Calculated properties

PBE predicts that triclinic HfZrGeSiO8 (P-1, #2) has an electron effective mass m* of 0.44 m_e. PBEsol predicts that monoclinic ordered Ge0.25Si0.75O2 (P2/m, #10) has an electron effective mass m* of 0.45 m_e. PBEsol gives orthorhombic Pb2HfTiO6 (Pmm2, #25) (remark: doubtful) an electron effective mass m* of 1.02 m_e. rev-vdW-DF2 predicts that monoclinic Pb3SeO6 (P21/m, #11) has an electron effective mass m* of 1.13 m_e.